Ta₃W₅ (space group I4̄m2, No. 119) by PET-OMAD-S (machine-learned potential) → K_0 249 GPa
CaMgPd₂Al₂ (space group P3̄m1, No. 164) by GGA-PBEsol → K_0 65 GPa
monoclinic nickel diphosphide by PET-OMAD-S (machine-learned potential) → K_0 122 GPa
TaAu2 (space group P6/mmm) by HSE → K_0 207 GPa
RbNaBe₂P₂ (space group P4mm, No. 99) by PET-MAD-S 1.6 (machine-learned potential) → K_0 28 GPa
TaWCSe2 (space group P3m1) by rVV10 → K_0 71 GPa
BaLa₂O₄ (space group Fd3̄m, No. 227) by PET-OMat-S (machine-learned potential) → K_0 85 GPa
VCr₂Rh₉ (space group P3̄m1, No. 164) by GGA-PBEsol → K_0 277 GPa